[GGA-PBEsol] Ag2SrSe2 in I4/mmm, #139, at the lattice parameters of SrAg2Te2: calculated band gap = 0.00 eV
[HSE] Nb3C2 in C2/m, #12: calculated band gap = 0.00 eV
[r²SCAN] CuLa2Si in Pmm2, #25: calculated band gap = 0.00 eV
[HSE] Mg3BeS2Se2 in R3m, #160: calculated band gap = 3.79 eV
[optPBE-vdW] VKOBr3Cl in P1, #1: calculated band gap = 0.76 eV
[LDA+U] ErCu4Zn in F-43m, on the lattice of ScCu4Zn: calculated band gap = 0.00 eV
[HSE] NbMo2ZrN4 in P4/mmm, #123, at the lattice parameters of ZrTi2NbN4: calculated band gap = 0.00 eV
[optB88-vdW] W3TaTi2 in P3m1, #156: calculated band gap = 0.00 eV
[HSE] GeS in Cmcm: calculated band gap = 0.59 eV; vs experimental value: GeS (orthorhombic): band gap = 1.6 eV (indirect)
[HSE] α-Mg2C3, -3.6% biaxial (001) strain at constant perpendicular cell length: calculated band gap = 2.73 eV
[rev-vdW-DF2] MoI3 in C2/m: calculated band gap = 1.00 eV
[optB86b-vdW] In2O3 in C2/m, #12, uniaxially strained by +3% along [100]: calculated band gap = 0.78 eV; vs experimental value: unstrained In2O3 (bixbyite): band gap = 2.9 eV (direct, dipole-forbidden)